First-principles data

compound, space group, case, functional, remark, result
β-Si3N4, P63/m, "O on N's site next to a vacancy of Si, charge -3, on the N site with 3 Si at 1.73 Å, atom: O with 2 Si at 1.62 to 1.63 Å, part of the defect", HSE06 ΔSCF on r2SCAN geometries, such values missed their lab check, core-level O 1s binding-energy shift (relative to O on N's site at charge +1) -3.93 eV
atomic N on the Ir(111) surface, -, "the most weakly bound atom of an adsorbed layer of 5.2 N atoms/nm² (3 per cell), with the others left on the surface, most stable site", rev-vdW-DF2, "metastable, as a structure with two adatoms bonded lies lower", height of N above the clean surface's top atoms 1.21 Å; distance from N to the nearest Ir 1.97 Å; distance from N to the nearest other N of the layer 4.73 Å; Bader charge of N -0.65 e
"Si3H8(ads) → SiH3SiHSiH3(ads) + H(ads) on TiSi(210) (Si termination, b < c < a setting)", -, -, harmonic transition-state theory on rev-vdW-DF2, this method missed its lab check on barriers; an adsorbate has partly split; it probably has a faster way to split, log10 of the forward rate constant in s⁻¹ (200 °C) 8.9; log10 of the forward rate constant in s⁻¹ (300 °C) 9.6; log10 of the forward rate constant in s⁻¹ (400 °C) 10.2
a-SiO2 with a surface OH coverage of 4.1 per nm², -, "reaction O-[C3H9Si]* + Ru(EtCp)(dmpd) → O-Ru(EtCp)* + [C3H9Si]dmpd (Ru(EtCp)(dmpd) = (2,4-dimethylpentadienyl)(ethylcyclopentadienyl)ruthenium) at a full inhibitor layer of (dimethylamino)trimethylsilane (bound by SiMe3(NMe2) + H* → SiC3H9* + C2H7N; 2.8 per nm²), less one molecule per cell,, 1.45 nm² of surface per supercell", optB88-vdW//r2SCAN+rVV10, not checked against measurements; one patch of a glass that a learned potential made; the separated products may be too high; the slab has a lower form, reaction energy (from the separated reactants to the separated products) 2.85 eV